orthorhombic La$_4$Co$_3$Ge$_8$ (space group Pmm2, No. 25) by r2SCAN → mean Bader charge (La) 1.50 e, mean Bader charge (Co) -0.38 e, mean Bader charge (Ge) -0.61 e
HfPt2Au (space group Pmmn) by r2SCAN → mean Bader charge (Hf) 1.99 e, mean Bader charge (Pt) -0.75 e, mean Bader charge (Au) -0.48 e
triclinic PtCu$_4$Ag (space group P$\bar{1}$, No. 2) by r2SCAN → mean Bader charge (Pt) -0.68 e, mean Bader charge (Cu) 0.18 e, mean Bader charge (Ag) -0.02 e
tetragonal TaPt (space group P4/mmm, No. 123) by r2SCAN → mean Bader charge (Ta) 1.17 e, mean Bader charge (Pt) -1.17 e
orthorhombic Ba$_2$Au$_2$Bi (space group Immm, No. 71) by r2SCAN+rVV10 → mean Bader charge (Ba) 1.27 e, mean Bader charge (Au) -0.90 e, mean Bader charge (Bi) -0.74 e
orthorhombic Ag$_6$AuZn (space group Amm2, No. 38) by r2SCAN → mean Bader charge (Ag) 0.01 e, mean Bader charge (Au) -0.45 e, mean Bader charge (Zn) 0.39 e
orthorhombic WPt$_2$Ge$_3$ (space group Pmc2$_1$, No. 26) by r2SCAN → mean Bader charge (W) 0.61 e, mean Bader charge (Pt) -0.70 e, mean Bader charge (Ge) 0.26 e
orthorhombic Ta$_2$Co$_3$Rh$_3$ (space group Pmmm, No. 47) by r2SCAN → mean Bader charge (Ta) 1.43 e, mean Bader charge (Co) -0.14 e, mean Bader charge (Rh) -0.81 e
K2SiS4 (space group C2/m) by r2SCAN+rVV10 → mean Bader charge (K) 0.84 e, mean Bader charge (Si) 2.69 e, mean Bader charge (S) -1.09 e
SrAg2In (space group Pnma) by r2SCAN → mean Bader charge (Sr) 1.39 e, mean Bader charge (Ag) -0.65 e, mean Bader charge (In) -0.09 e
Sc6Mg5Sn (space group Cmmm) by r2SCAN → mean Bader charge (Sc) 1.00 e, mean Bader charge (Mg) -0.61 e, mean Bader charge (Sn) -2.71 e
NdTl3 (space group Pm-3m) by r2SCAN → mean Bader charge (Nd) 1.37 e, mean Bader charge (Tl) -0.46 e